Boltzmann equation in r2SCAN+U, with Ra's mass set to 137.3 predicts that Cr2RaO6 (space group Cmcm) (temperature: 300, mass of: Ra, mass: 137.3) has a mean phonon Γ/ω at 300 K (r2SCAN+U BTE, atomic mass of one species altered) of 2.58 %, a fraction of κ_L due to wave-like tunneling at 300 K from the r2SCAN+U Boltzmann transport equation with one element's atomic mass altered of 8.60 %, a 4ph share of the total scattering rate of heat-carrying phonons at 300 K (r2SCAN+U phonon BTE, mass substitution on one element) of 13.7 % and a phonon mean free path at 50% cumulative lattice thermal conductivity at 300 K (BTE, r2SCAN+U, one element's mass changed) of 4.9 nm. Boltzmann equation in r2SCAN+U, with Gd's mass set to 40 gives Gd2Mo3O12 (gadolinium molybdate) (space group C2/c) (temperature: 300, mass of: Gd, mass: 40.0) a mean phonon Γ/ω at 300 K (r2SCAN+U BTE, atomic mass of one species altered) of 4.86 %, a fraction of κ_L due to wave-like tunneling at 300 K from the r2SCAN+U Boltzmann transport equation with one element's atomic mass altered of 43.91 %, a 4ph share of the total scattering rate of heat-carrying phonons at 300 K (r2SCAN+U phonon BTE, mass substitution on one element) of 14.9 % and a phonon mean free path at 50% cumulative lattice thermal conductivity at 300 K (BTE, r2SCAN+U, one element's mass changed) of 4.2 nm. Boltzmann equation in r2SCAN+U+rVV10, with Ca's mass set to 200 predicts that V3Ca2O8 (space group C2/m) (temperature: 300, grain: 50, mass of: Ca, mass: 200.0) has a mean phonon Γ/ω at 300 K (r2SCAN+U BTE, atomic mass of one species altered) of 3.12 %, a fraction of κ_L due to wave-like tunneling at 300 K from the r2SCAN+U Boltzmann transport equation with one element's atomic mass altered of 7.72 %, a 4ph share of the total scattering rate of heat-carrying phonons at 300 K (r2SCAN+U phonon BTE, mass substitution on one element) of 4.4 % and a phonon mean free path at 50% cumulative lattice thermal conductivity at 300 K (BTE, r2SCAN+U, one element's mass changed) of 52.7 nm. Boltzmann equation in r2SCAN+U, with La's mass set to 40 predicts that La2MnTiO6 (space group P21/c) (temperature: 300, grain: 20, mass of: La, mass: 40.0) has a mean phonon Γ/ω at 300 K (r2SCAN+U BTE, atomic mass of one species altered) of 2.83 %, a fraction of κ_L due to wave-like tunneling at 300 K from the r2SCAN+U Boltzmann transport equation with one element's atomic mass altered of 16.57 %, a 4ph share of the total scattering rate of heat-carrying phonons at 300 K (r2SCAN+U phonon BTE, mass substitution on one element) of 7.9 % and a phonon mean free path at 50% cumulative lattice thermal conductivity at 300 K (BTE, r2SCAN+U, one element's mass changed) of 21.0 nm.